N diffusion into the stepped Ir(211) surface, weakest-bound of 4 N adatoms per supercell (5.5 atoms/nm²), from its preferred subsurface site in the top 2.15 Å to its preferred site 2.15 to 4.3 Å below the surface, others still adsorbed by RPBE on rescaled rev-vdW-DF2 geometries (remark: not checked against measurements) -> overall barrier (without zero-point energy) 2.42 eV
B diffusing outward at the Cu(100) surface, B coverage 1.7 nm⁻², lowest-energy subsurface site (depth ≤ 2.15 Å) → lowest-energy adsorption site by rev-vdW-DF2 (remark: not checked against measurements; a host atom moved far off its site; metastable, as a structure with a displaced host atom lies lower) -> overall barrier (without zero-point energy) 0.16 eV, zero-point correction to the barrier -0.02 eV, rate prefactor (300 °C) 6.1e+12 s⁻¹
hydroxylated m-HfO2(-111) with 2.3 terminal and 2.3 bridging OH groups per nm², reaction O-H* + W(NtBu)2(NMe2)2 → O-W(NtBu)2(NMe2)* + HNMe2 (first ligand exchange), lateral cell area of 1.31 nm² by ωB97M-V//r²SCAN+rVV10 (remark: r2SCAN+rVV10 missed its lab check on barriers; a lower path may exist; the path ends above the lowest product, and the step's own rise may be far lower) -> overall barrier (largest rise from any state to a later one, desorption included) 1.25 eV
hydroxylated α-cristobalite SiO2(101) (single silanols, 4.9 OH/nm²), reaction O-Ta(OEt)4* + H2O → O-Ta(OH)(OEt)3* + EtOH (co-reactant's ligand exchange; following O-H* + Ta(OEt)5 → O-Ta(OEt)4* + EtOH; the grafted Ta is bonded to one O and one OH of the surface), lateral cell size 1.63 nm² by HSE06-D3(BJ)//r²SCAN+rVV10 (remark: r2SCAN+rVV10 missed its lab check on barriers; the path ends above the lowest product, and the step's own rise may be far lower) -> overall barrier (largest rise from any state to a later one, desorption included) 1.34 eV
outward diffusion of F at the Al-terminated NiAl(100) surface, 1.5 F atoms/nm², from its most stable site 2.15 to 4.3 Å deep to that up to 2.15 Å deep by RPBE on rescaled rev-vdW-DF2 geometries (remark: not checked against measurements) -> overall barrier (without zero-point energy) 0.11 eV
outward diffusion of B at the TiN(100) surface, B coverage 1.4 nm⁻², lowest-energy subsurface site (depth ≤ 2.15 Å) → lowest-energy adsorption site by rev-vdW-DF2 (remark: not checked against measurements; magnetic, but relaxed without spin; the highest saddle may be that of a move along the surface; the saddle leads to a state with a displaced host atom) -> overall barrier (without zero-point energy) 0.51 eV, zero-point correction to the barrier -0.04 eV, rate prefactor (300 °C) 9.6e+12 s⁻¹
ZnF2(110), ligand transfer F* + Hacac → acac* + HF, which hands acac to a top Zn atom (originally bonded to 5 F), A = 1.65 nm² per surface cell by HSE06-D3(BJ)//r²SCAN+rVV10 (remark: r2SCAN+rVV10 missed its lab check on barriers; a lower path may exist; the product has a lower form) -> overall barrier (largest rise from any state to a later one, desorption included) 1.70 eV
fluorinated alpha-Al2O3(0001), 10.2 F/nm², ligand transfer F* + AlCl(CH3)2 → CH3* + AlFCl(CH3), which hands CH3 to a top Al atom (originally bonded to 2 O and 2 F), A = 1.37 nm² per surface cell by r²SCAN+rVV10 (remark: this method missed its lab check on barriers; a higher saddle may lie on the way; a more strongly bound state lies off this path; the starting site has a lower form) -> overall barrier (largest rise from any state to a later one, desorption included) 1.38 eV